{"formula": "tetragonal Ag1 Li2 Sb1 Se4", "sg": "I-4, no. 82", "xc": "r²SCAN+rVV10", "electrons per atom (filled shells, Ag 4d)": 9.8, "band centre from the valence band top (filled shells, Ag 4d) [eV]": -2.89, "electrons per atom (filled shells, Sb 5s)": 1.4, "band centre from the valence band top (filled shells, Sb 5s) [eV]": -10.29, "electrons per atom (filled shells, Sb 5p)": 2.6, "electrons per atom (filled shells, Se 4p)": 4.8}
{"formula": "monoclinic Co1 Mg2 Na3 O6", "sg": "C2/m, no. 12", "xc": "r²SCAN+U", "hole mass (along b) [m_e]": 3.8, "hole mass (at 2° from a) [m_e]": 4.2, "hole mass (at 2° from the normal to the ab plane) [m_e]": 14}
{"formula": "tetragonal Ni2 Y7 Zn1", "sg": "P4/mbm, no. 127", "xc": "r²SCAN", "magnetic moment [μB per atom]": 0.07}
{"formula": "tetragonal Pd1 Ti4", "sg": "I4/mmm, no. 139", "xc": "r²SCAN", "plasma frequency [eV]": 2.91, "rms Fermi velocity [×10⁵ m/s]": 2.50, "resistivity times mean free path [×10⁻¹⁶ Ω m²]": 15.6, "lowest plasma frequency [eV]": 2.62, "highest plasma frequency [eV]": 3.04, "resistivity times mean free path along best axis [×10⁻¹⁶ Ω m²]": 14.2}